According to DFT-PBE, Ge3Si3N8 [R3] (+1% uniaxial strain along [0001], other dimensions held) (remark: doubtful) has an orientationally averaged effective hole mass (harmonic average) of 1.374 m_0. At the revTPSS level, trigonal ordered Sn0.5Si0.5O2 [P321, no. 150] shows an orientationally averaged effective hole mass (harmonic average) of 1.504 m_0. At the PBE+D4 level, orthorhombic AlB3N4 [Imm2, no. 44] (remark: doubtful) shows an orientationally averaged effective hole mass (harmonic average) of 1.136 m_0. At the DFT-PBE level, α-quartz SiO2 (at 10 GPa) (remark: doubtful) shows an orientationally averaged effective hole mass (harmonic average) of 3.876 m_0. According to DFT (r2SCAN), rhombohedral ordered ZnS0.6Se0.4 [R3m, no. 160] has an orientationally averaged effective hole mass (harmonic average) of 0.417 m_0. According to DFT-PBE, tetragonal Hf2SiN4 [I-42d, no. 122] (biaxial ε∥ = +2.4%, (001) plane) has an orientationally averaged effective hole mass (harmonic average) of 0.980 m_0 and an average in-plane stress (σxx + σyy)/2 (tensile > 0) of 8.369 GPa. At the DFT (LDA) level, tetragonal MgCdZn2O4 [I4/mmm, no. 139] shows an orientationally averaged effective hole mass (harmonic average) of 0.650 m_0 and an energy relative to the P4/mmm ordering of -1.285 meV per atom. At the DFT (r2SCAN) level, tetragonal K3TaO8 [I-42m, no. 121] (remark: doubtful) shows an orientationally averaged effective hole mass (harmonic average) of 3.921 m_0. According to DFT-PBEsol, marcasite-type OsSb2 (uniaxially strained by +2% along [100]) (remark: doubtful: the gap is so narrow that the bands may be inverted) has an orientationally averaged effective hole mass (harmonic average) of 0.414 m_0. At the optB88-vdW level, ScTaO4 [P21/c] (-2.4% biaxial strain in the (001) plane) (remark: doubtful) shows an orientationally averaged effective hole mass (harmonic average) of 2.708 m_0. At the LAK level, AlTiTaO6 [P42nm] shows an orientationally averaged effective hole mass (harmonic average) of 1.944 m_0. According to RPBE, Pb2HfZrO6 [R3m] (at 3 GPa) has an orientationally averaged effective hole mass (harmonic average) of 0.847 m_0. According to PBE+D3(BJ), monoclinic HfPtS4 [P2/m, no. 10] has an orientationally averaged effective hole mass (harmonic average) of 0.576 m_0. According to DFT-PBE, orthorhombic LuNbO4 [Cmmm, no. 65] has an orientationally averaged effective hole mass (harmonic average) of 2.244 m_0, a Voigt–Reuss–Hill shear modulus of 86.11 GPa and a Young's modulus E in the Hill approximation of 222.9 GPa. According to DFT-PBE, an atomically thin sheet of Hf3Se5S (ε_biax = +2.4% in plane) has an orientationally averaged effective hole mass (harmonic average) of 0.207 m_0, a strain energy per atom of 10.32 meV per atom and a mean in-plane 2D stress (positive = tensile) of 1.827 N/m. At the DFT (r2SCAN) level, orthorhombic H2Mg2SiO5 [Imm2, no. 44] (biaxial ε∥ = +1%, (001) plane) (remark: doubtful) shows an orientationally averaged effective hole mass (harmonic average) of 6.460 m_0. According to LAK, TiZrO4 [R-3m] has an orientationally averaged effective hole mass (harmonic average) of 0.656 m_0. At the DFT-PBE level, triclinic YSc2In2N5 [P-1, no. 2] (remark: doubtful) shows an orientationally averaged effective hole mass (harmonic average) of 0.526 m_0. According to DFT-PBEsol, rhombohedral ordered GaP0.2As0.8 [R3m, no. 160] (biaxial ε∥ = +1.5%, (0001) plane) has an orientationally averaged effective hole mass (harmonic average) of 0.087 m_0, a strain energy per atom of 4.710 meV per atom and an average in-plane stress (σxx + σyy)/2 (tensile > 0) of 2.354 GPa. At the GFN1-xTB (tight binding) level, monoclinic ordered Si2.5Ge0.5N4 [Cc, no. 9] (biaxial ε∥ = -1%, (001) plane) shows an orientationally averaged effective hole mass (harmonic average) of 2.447 m_0, a strain energy per atom of 2.377 meV per atom and an average in-plane stress (σxx + σyy)/2 (tensile > 0) of -3.314 GPa. According to DFT (LDA), orthorhombic BaTiO3 (biaxial ε∥ = +0.75%, (010) plane) (remark: doubtful) has an orientationally averaged effective hole mass (harmonic average) of 1.165 m_0. According to RPBE, monoclinic MgZn6O7 [Cm, no. 8] has an orientationally averaged effective hole mass (harmonic average) of 0.585 m_0. According to DFT-PBE, trigonal Mg2Cd4Se3Te3 [P3m1, no. 156] (in the unit cell of Mg2Zn4Se3Te3) has an orientationally averaged effective hole mass (harmonic average) of 0.322 m_0. At the DFT (r2SCAN) level, ZrSnGe4Si2O16 [Cm] shows an orientationally averaged effective hole mass (harmonic average) of 1.483 m_0. According to DFT-PBEsol, cubic Cs2PbSnBr6 [Fm-3m, no. 225] (uniaxially strained by -0.8% along [001]) has an orientationally averaged effective hole mass (harmonic average) of 0.072 m_0, a strain energy per atom of 0.408 meV per atom and a tension-positive uniaxial stress of -0.408 GPa. According to r2SCAN+rVV10, orthorhombic Pb3SeO6 [Cmcm, no. 63] (at 6 GPa) (remark: doubtful) has an orientationally averaged effective hole mass (harmonic average) of 1.995 m_0. According to RPBE, trigonal ZrSiC2 [P3m1, no. 156] has an orientationally averaged effective hole mass (harmonic average) of 0.788 m_0. According to AM05, rock-salt AgBr ((111) in-plane biaxial strain of +1%, no out-of-plane cell relaxation) (remark: doubtful) has an orientationally averaged effective hole mass (harmonic average) of 0.551 m_0. In the lab, unstrained AgBr (Fm-3m) shows a hole mass of 1.71 m_e (single crystal, polaron mass; one of two values from band anisotropy, cyclotron resonance). According to DFT-PBEsol, rhombohedral BaB2ZrO6 [R-3, no. 148] (biaxial ε∥ = -2%, (0001) plane) (remark: doubtful) has an orientationally averaged effective hole mass (harmonic average) of 8.990 m_0. At the DFT-PBEsol level, Sc2InBN4 [P2/m] (remark: doubtful: the gap is so narrow that the bands may be inverted) shows an orientationally averaged effective hole mass (harmonic average) of 0.628 m_0. According to rev-vdW-DF2, trigonal CdSc2SnO6 [P-3m1, no. 164] (remark: doubtful: the gap is so narrow that the bands may be inverted) has an orientationally averaged effective hole mass (harmonic average) of 1.976 m_0. According to DFT-PBEsol, trigonal ordered Cd0.5Mg0.5Te [P3m1, no. 156] ((0001) in-plane biaxial strain of +1.6%, no out-of-plane cell relaxation) has an orientationally averaged effective hole mass (harmonic average) of 0.459 m_0, a strain energy per atom of 4.340 meV per atom and an average in-plane stress (σxx + σyy)/2 (tensile > 0) of 1.335 GPa.